Calculated properties

## B-substituted AlN (P63mc, Al-site dopant fraction 2.78%, dopant concentration 1.3×10²¹ cm⁻³), host at its undoped r2SCAN lattice constants, with an ordered array of neutral impurities
r2SCAN results
remark: not checked against measurements
direction-averaged linear strain of the lattice at zero stress: -0.432 %
stress-free strain along c: -0.443 %
lattice strain ε⊥c for an unconstrained cell: -0.426 %
fractional lattice constant change divided by dopant number density: -3.23 Å^3
calculated strain-induced band-gap shift (dopant lattice strain only): 0.118 eV

## Pb-doped β-Ga₂O₃ (C2/m, 4.17% of Ga sites substituted, 1.6×10²¹ cm⁻³), supercell with periodic neutral dopants, first shell 6 O, lattice vectors of the undoped host (r2SCAN), mirror (m) site symmetry
r2SCAN results
remark: not checked against measurements; another form is close in energy, and other methods may prefer it
direction-averaged linear strain of the lattice at zero stress: 0.801 %
relaxed-cell strain along a: 0.808 %
lattice strain along b if the cell were freed: 1.056 %
strain along a×b on full cell relaxation: 0.538 %
fractional lattice constant change divided by dopant number density: 5.05 Å^3
calculated strain-induced band-gap shift (dopant lattice strain only): -0.190 eV

## α-Ga₂O₃:Ta (R-3c) with 1.56% of Ga replaced by Ta (6.5 × 10^20 cm^-3), periodic array of neutral dopants, at the undoped r2SCAN lattice, site symmetry 1
r2SCAN results
remark: not checked against measurements; another form is close in energy, and other methods may prefer it
direction-averaged linear strain of the lattice at zero stress: 0.285 %
stress-free strain along c: 0.267 %
lattice strain ε⊥c for an unconstrained cell: 0.294 %
fractional lattice constant change divided by dopant number density: 4.40 Å^3
calculated strain-induced band-gap shift (dopant lattice strain only): -0.096 eV